| formula | space group | functional | plasma frequency [eV] | rms Fermi velocity [×10⁵ m/s] | resistivity times mean free path [×10⁻¹⁶ Ω m²] | lowest plasma frequency [eV] | highest plasma frequency [eV] | resistivity times mean free path along best axis [×10⁻¹⁶ Ω m²] |
|---|---|---|---|---|---|---|---|---|
| AlPdMg | Imma | r2SCAN | 5.35 | 8.11 | 15.2 | 4.30 | 6.51 | 11.0 |